Ga3BN2As2 in Pm by DFT-r2SCAN → density of states N(E) averaged over approximately EF ± 0.2 eV 0.016 states/eV per atom
Zr4VO3N2 in R-3m by DFT-PBEsol → density of states N(E) averaged over approximately EF ± 0.2 eV 0.343 states/eV per atom
CrRuFeAl in F-43m by WC → density of states N(E) averaged over approximately EF ± 0.2 eV 0.832 states/eV per atom, average band velocity magnitude at EF 1.447 10⁵ m/s, spin polarisation near the Fermi level 89.57 %, max. atomic spin moment ms 1.106 Bohr magnetons
BSe in P63/mmc by DFT-r2SCAN → density of states N(E) averaged over approximately EF ± 0.2 eV 0.178 states/eV per atom, average band velocity magnitude at EF 11.36 10⁵ m/s
W in Im-3m, -1% uniaxial strain along [110] by TM → density of states N(E) averaged over approximately EF ± 0.2 eV 0.421 states/eV per atom, average band velocity magnitude at EF 8.032 10⁵ m/s, strain-induced change in total energy 2.451 meV/atom, applied uniaxial stress (σ > 0 for tension) -4.730 GPa
Ti4RhCo3 in P4/mmm, in the Sc4RhCo3 lattice by DFT-r2SCAN → density of states N(E) averaged over approximately EF ± 0.2 eV 0.752 states/eV per atom, spin polarisation near the Fermi level 58.66 %, max. atomic spin moment ms 1.645 Bohr magnetons
Sc2AuGa3 in P3m1, +5.4% shear strain between [0001] and [11-20] by DFT-r2SCAN → density of states N(E) averaged over approximately EF ± 0.2 eV 0.232 states/eV per atom, strain-induced change in total energy 11.54 meV/atom, shearing stress 3.722 GPa
Y3Co2Zn4 in P-6 by AM05 → density of states N(E) averaged over approximately EF ± 0.2 eV 0.793 states/eV per atom